Q: What does PBEsol give for trigonal Sc6O (P-31m, #162) (at 1.5 GPa)?
A: The lowest optical phonon at the zone centre (negative if imaginary) is 155.1 cm⁻¹.

Q: What does rev-vdW-DF2 give for rhombohedral WTe3Se8 (R-3m, #166) (at 4 GPa)?
A: The lowest optical phonon at the zone centre (negative if imaginary) is 45.71 cm⁻¹.

Q: What does PBEsol give for 6H-SiC (P63mc) (+1% biaxial strain in the (11-20) plane)?
A: The lowest optical phonon at the zone centre (negative if imaginary) is 138.2 cm⁻¹, the mean electronic relative permittivity is 7.231 and the long-wavelength refractive index (mean over directions) is 2.689.
When unstrained SiC (6H, P63mc) is measured, the electronic permittivity is 6.7 (300 K) and the refractive index is 2.7.

Task: estimate the r²SCAN+D3(BJ) result for trigonal Sn4HfS6Se4 (P3m1, #156) (+1.5% biaxial strain in the (0001) plane).
Answer: lowest optical phonon at the zone centre (negative if imaginary) 13.18 cm⁻¹